Simulation summary

NiAg2Zn5 [I4/mmm] by DFT (r2SCAN) -> cell parameter a 4.021 Å, c-axis lattice parameter 13.93 Å
orthorhombic SnTi₂PbO₆ [Amm2], Zr incorporated on the Ti sublattice (Zr_Ti), substitution level 1/8 by hybrid DFT (HSE06) -> calculated widest band gap in the vicinity of the Fermi level 2.693 eV, calculated energy gap between occupied and unoccupied states 2.693 eV
Mg2Pd [I4/mcm], (100) surface, 6.3 Å film by hybrid DFT (HSE06) -> calculated Eg 0.00 eV
CaCu2Al [R-3m] by r²SCAN+D3(BJ)-ATM -> mean density of states in a window of roughly ±0.4 eV centred on EF 0.404 states/eV per atom
monoclinic ZnCdMg₂S₄ [Cm], (010) surface, film 4.0 angstroms in thickness by hybrid DFT (HSE06) -> valence band maximum below the vacuum level 7.17 eV
monoclinic Mo₄VGe₃ [C2/c], neutral Mo-site vacancy (v_Mo), 32-atom supercell, elemental reference states by BEEF-vdW (remark: doubtful: it includes the strain energy of another functional's geometry) -> formation enthalpy 1.14 eV
MgHfIr2 [P4/mmm], (110) surface, 6.8 Å film by SCAN+rVV10 (remark: doubtful) -> workfunction 4.74 eV
monoclinic rhodium diarsenide [P2₁/c], (001) surface, film 5.6 angstroms in thickness by DFT-PBEsol -> surface energy σ 1.14 J/m^2
monoclinic Rh₃PdLa₄ [Cm] by LAK (remark: doubtful: it includes the strain energy of another functional's geometry) -> enthalpy of formation -0.77 eV atom⁻¹
monoclinic sodium nickel dioxide, (100) surface, film 10.0 angstroms in thickness by DFT (r2SCAN) -> mean distance to the closest neighbouring atom 1.974 Å, distance between the top and bottom atomic planes of the slab 9.402 Å, shortest interatomic distance 1.843 Å
monoclinic AlGaSc₂N₄ [C2/m] by DFT-PBEsol (remark: without LO-TO splitting) -> ω_max(Γ) 661 cm-1
hexagonal InNb₄C₂P [P6̄m2] by DFT (r2SCAN) -> cell parameter a 3.250 Å, c-axis lattice parameter 12.94 Å
monoclinic Ga₃InAs₃Sb [Pm], neutral As-site vacancy (V_As) (next to 3 Ga and 1 In), 32-atom supercell, elemental reference states by DFT (r2SCAN) -> formation enthalpy 3.03 eV
rhombohedral Al₂GaNi₄Y [R3̄m], (101̄0) surface, film 4.6 angstroms in thickness by DFT (r2SCAN) -> workfunction 4.00 eV
hexagonal CoTi₃Zr₃SeS [P6̄] by BLYP -> mean density of states in a window of roughly ±0.4 eV centred on EF 0.859 states/eV per atom
orthorhombic Ag₄NdLa₂Mg₄ [Immm] by DFT (r2SCAN) -> mean density of states in a window of roughly ±0.4 eV centred on EF 1.517 states/eV per atom, spin polarization near the Fermi level 55.53 %, largest local magnetic moment (spin contribution) 3.199 μB
monoclinic Hf₂SrBaO₆ [Pm] by DFT (LDA) (remark: doubtful: it includes the strain energy of another functional's geometry) -> enthalpy of formation -3.42 eV atom⁻¹
Rb2CdZnF6 [Fm-3m], Hg substituting for Cd, 1 in 4 by DFT-PBEsol -> onset energy of strong light absorption (abs. coeff. 10/μm) 4.482 eV, reflectance at 589 nm 5.803 %, RI at 589 nm 1.635, extinction coefficient at 589 nm 0.000, RI at 193 nm 1.513, extinction coefficient at 193 nm 0.209
monoclinic Al₃Mn₂Si₂ [Cm] by SevenNet-0 (machine-learned potential) -> K0 142 GPa
orthorhombic Al₄GaPAs₄ [Imm2], (010) surface, film 10.0 angstroms in thickness by AM05 (remark: doubtful: it includes the strain energy of another functional's geometry) -> surface energy σ 0.80 J/m^2
hexagonal Al₃CuCoRhHf₃ [P6̄], neutral Co-on-Al antisite defect (Co_Al), supercell of 27 atoms by r²SCAN+rVV10 (remark: doubtful: the cells may be in different spin or electronic states, so their differences needn't come from the stated change) -> total spin magnetic moment of the cell 2.807 μB
monoclinic Mo₃WNbTa [P2₁/m], (100) surface, film 13.5 angstroms in thickness by DFT-PBEsol -> workfunction 4.61 eV
Pt4CoNi3Ga4 [P-1] by DFT-PBEsol -> net magnetic moment μ 0.13 μB per atom
tetragonal PdTa [P4/nmm] by MACE-MPA-0 (machine-learned potential) -> cell volume per atom 16.5 Å^3/atom
cubic Pt₃Ir [Pm3̄m] by DFT-PBEsol -> mean density of states in a window of roughly ±0.4 eV centred on EF 1.400 states/eV per atom
tetragonal Al₃Cu₂Ni [P4/mmm] by HSE03 -> mean density of states in a window of roughly ±0.2 eV centred on EF 0.162 states/eV per atom
C15 Laves phase Pt₂Ba, Fe incorporated on the Pt sublattice (Fe_Pt), substitution level 1/16 by DFT-PBEsol -> substitution energy E_sub 1.84 eV
tetragonal Sc₂LaO₄ [I4₁/amd] by DFT-PBEsol -> mean density of states in a window of roughly ±0.4 eV centred on EF 0.399 states/eV per atom
Sc2InN3 [Pmmn], (010) surface, 6.8 Å film by DFT (r2SCAN) -> surface energy σ 1.19 J/m^2
Ru₆Ti₅As, thin film exposing the (001) face, roughly 13 angstroms thick, using the ordered phase's crystallographic axes, outermost titanium atoms replaced by vanadium by PBEsol+DMFT -> largest lasting magnetic moment of any d shell in the paramagnetic regime 0.914 μB, largest instantaneous d-electron local moment 2.099 μB, mass enhancement factor 1.550
tetragonal AgPdSrGe₂ [I4̄m2], Co incorporated on the Pd sublattice (Co_Pd), substitution level 1/5 by DFT (r2SCAN) -> cell parameter a 4.436 Å, c-axis lattice parameter 10.38 Å, mean dopant-site bond length (CN = 4) 2.527 Å, relative change in mean atomic volume -0.673 %
MgMn2O4 [Fddd] by PBEsol+SOC -> largest local magnetic moment (spin contribution) 3.497 μB, largest magnitude of the atomic orbital moment μL 0.002 μB